When the reaction Al-O + H2O → Al-OH + H-O of one molecule with one Al-O bond in LaAlO3 in the amorphous state (product state of a bond of 1.78 Å taken as typical, attacked Al having 4 O neighbours, leaving O having 2 Al and 1 La neighbours at 114° and 122° from the bond) is calculated with r2SCAN+rVV10 (remark: a learned potential made the glass; other bonds change too), the Bader charge of the attacked Al is 2.48 e, the Bader charge of the leaving O is -1.46 e, the Bader charge of the molecule's O is -1.45 e and the Bader charge of the transferred H is 0.61 e.